tetragonal RaBa(O2)2 (space group P4/nmm) | r2SCAN+rVV10 | density 6.90 g/cm³ | energy above competing phases 7 meV/atom | cohesive energy 4.62 eV/atom
rhombohedral Ge28Sb3 (space group R3m), (13-41) face | r2SCAN+rVV10 | surface energy 1.15 J/m2
triclinic LiScHf4Zr15O39 (space group P1), point defect V_Zr[0], under zirconium-rich conditions | r²SCAN | formation energy 0.86 eV
orthorhombic Ba4SrNiBi2 (space group Pbam) | r2SCAN+rVV10 | formation energy -0.71 eV/atom
orthorhombic Ni8P (space group Cmmm), (010) face, alt. termination | LDA | surface energy 2.41 J/m2
rhombohedral LuZr2TaPbC3 (space group R-3m) | r²SCAN | volume 15.5 Å³/atom
CsVN2 (space group Fd-3m), Si on V's site | a hydrogen-like model (on r2SCAN's band mass) (remark: a hydrogen-like estimate) | defect's acceptor level, above the valence-band top 0.00 eV | defect's deepest level, from the nearer band edge 0.00 eV
cubic CuAl (space group Pm-3m), (111) face | r²SCAN | surface energy 1.12 J/m2